We ran r2SCAN+D3(BJ) on a Te-for-Se substitution (Te_{Se}) (3-fold site) in Se2Cl [No. 12] (1-in-24 replacement) and found that its lattice constant a is 12.64 Å, its b lattice parameter is 3.589 Å, its unit cell dimension c is 7.632 Å, its average nearest-neighbor distance at the 3-coordinate dopant site is 2.628 Å and its change in cell volume per atom is 1.079 %.

We ran HSEsol on a Co-for-Zn substitution (Co_{Zn}) in zinc vanadium oxide (ZnV2O4) [No. 141] (1-in-4 replacement) (remark: not the ground state; doubtful: the cells may be in different spin or electronic states, so their differences needn't come from the stated change) and found that its density of electronic states g(E) within roughly 0.4 eV on either side of the Fermi level is 0.000 states/eV per atom.

We ran LDA on a neutral Sr antisite on the Ti site (Sr_{Ti}) in strontium titanium palladium arsenide (Sr2TiPd3As4) [No. 115] (40-atom supercell, referenced to the pure elements) (remark: doubtful: it includes the strain energy of another functional's geometry) and found that its formation energy E_f is -0.29 eV.

When the (010) surface of calcium silver zinc fluoride (CaAg2ZnF8) [No. 12] (slab thickness = 10.3 Å) is calculated with LDA, the WF is 7.33 eV.

When the neutral Sb vacancy (V_{Sb}) (site 1 of 3) in Al5P2Sb3 [No. 160] (70-atom supercell, referenced to the pure elements) is calculated with MACE-MPA-0 (machine-learned potential), the formation energy E_f is 2.20 eV.

We ran r²SCAN on Y4Rh3Au [P4/mmm] and found that its density of electronic states g(E) within roughly 0.4 eV on either side of the Fermi level is 0.527 states/eV per atom.

When a (100)-oriented film of intermetallic SrCa2Zn2 (≈9-Å-thick layer with the outermost Ca substituted by Ba, indices in the ordered crystal's lattice basis) is calculated with GAM, the WF is 2.48 eV.

We ran PBEsol on a Sb-for-Sn substitution (Sb_{Sn}) in cobalt distannide [No. 140] (1-in-16 replacement) and found that its density of electronic states g(E) within roughly 0.4 eV on either side of the Fermi level is 0.537 states/eV per atom.

When a Bi-for-Mg substitution (Bi_{Mg}) (11-fold site) in β′-Mg9Si5 (1-in-18 replacement) is calculated with PET-OMat-S (machine-learned potential), the substitution energy E_sub is 1.04 eV.

When Y2Pd12BiSb [I4/mmm] is calculated with PET-OMAD-S (machine-learned potential), the ΔHf is -0.61 eV per atom.

When an intermetallic BaSc4Al5(101) slab [No. 123] (slab thickness = 13.6 Å) is calculated with PBEsol, the WF is 3.27 eV.

When Mo3Ti2S5Se5 [No. 8] is calculated with PBEsol+DMFT, the largest paramagnetic-state d-shell local moment at long times is 0.215 μB, the max. instantaneous d moment is 1.790 μB and the quasiparticle mass enhancement is 1.135.

We ran r²SCAN on intermetallic Ti5In [No. 38] and found that its cell volume per atom is 17.9 Å^3/atom.

When an intermetallic Ti3CoPd2(110) slab [No. 123] (slab thickness = 7.9 Å) is calculated with r²SCAN (remark: doubtful), the WF is 4.00 eV.

We ran HSE06 on NaO2Br [No. 14] and found that its lattice constant a is 4.403 Å, its b lattice parameter is 11.30 Å, its unit cell dimension c is 6.517 Å and its β (conventional cell) is 117.3 deg.

When the neutral U vacancy (V_{U}) in UAsSb [No. 129] (24-atom supercell, referenced to the pure elements) is calculated with PET-OMat-S (machine-learned potential), the formation energy E_f is 3.49 eV.

When a neutral Ta antisite on the Sc site (Ta_{Sc}) in barium scandium tantalum oxide (Ba3Sc2TaO9) [No. 164] (30-atom supercell, referenced to the pure elements) is calculated with r2SCAN+SOC (remark: doubtful: it includes the strain energy of another functional's geometry), the formation energy E_f is -3.92 eV.

We ran r²SCAN on the (001) surface of vanadium tin sulfide (VSnS4) [No. 14] (slab thickness = 12.4 Å) (remark: doubtful) and found that its WF is 5.08 eV.

When Sc3NiPtCu3 [P-62c] is calculated with OFR2, the calculated E_gap is 0.00 eV.

When a Mg-for-Y substitution (Mg_{Y}) in yttrium hexaboride [No. 221] (1-in-8 replacement) is calculated with r²SCAN, the substitution energy E_sub is 2.90 eV.

When IrNi5 [Amm2] is calculated with PBEsol+DMFT, the largest paramagnetic-state d-shell local moment at long times is 0.416 μB, the max. instantaneous d moment is 1.059 μB and the quasiparticle mass enhancement is 1.978.

We ran r2SCAN+D3(BJ) on H4MnSOCl2 [No. 5] and found that its maximum local spin moment is 4.533 μB.

We ran HISS on a Bi-for-vanadium substitution (Bi_{V}) in L12 VCo3 (1-in-8 replacement) and found that its density of electronic states g(E) within roughly 0.4 eV on either side of the Fermi level is 0.293 states/eV per atom.

When the (010) surface of yttrium titanium nitride (Y5TiN6) [No. 12] (slab thickness = 15.1 Å) is calculated with r²SCAN, the density of electronic states g(E) within roughly 0.2 eV on either side of the Fermi level is 0.232 states/eV per atom.